Calculated properties

| crystal | space group | system | functional | γ_surf [J/m^2] |
|---|---|---|---|---|
| monoclinic Fe3Co7(0 1 0) surface | C2/m, #12 | - | r²SCAN | 2.53 |
| SrFeSbO5 | C2/c | (110) surface | r²SCAN | 1.26 |
| cementite (Fe3C) | Pnma, #62 | (1 2 0)-oriented surface | r²SCAN | 2.33 |
| L10 CuAu(2 0 1) surface | P4/mmm, #123 | - | r²SCAN | 1.26 |
| RbKS | Pnma | (001) surface | r²SCAN | 0.29 |
| chalcopyrite ZnSnAs2(2 1 3) surface | I-42d, #122 | - | r²SCAN | 0.78 |
| monoclinic LiNi3AlO5(4 0 -3) surface | Cm, #8 | - | r²SCAN | 1.12 |
| monoclinic ScNb2O6(1 0 -1) surface | P21/c, #14 | - | r²SCAN | 0.97 |
| hexagonal CdTe(21-30) surface | P63mc, #186 | - | r2SCAN+rVV10 | 0.34 |
| tetragonal Ta4NiGa(1 0 1) surface | P4/mcc, #124 | no spin | r²SCAN | 2.83 |
| tetragonal CuGaGeS4(1 0 1) surface | I-4, #82 | - | r²SCAN | 0.55 |
| monoclinic CdZn2O3(0 1 0) surface | Cc, #9 | - | r²SCAN | 1.05 |
| tetragonal MnPd5Zn2(0 0 1) surface | I4/mmm, #139 | - | r²SCAN | 1.70 |
| cubic CaY2O4(1 0 0) surface | Fd-3m, #227 | - | r²SCAN | 1.08 |
| cubic SrRh2(1 1 1) surface | Fd-3m, #227 | - | r²SCAN | 1.19 |
| C6O2F4 | P21/c | (102) surface | r2SCAN+rVV10 | 0.15 |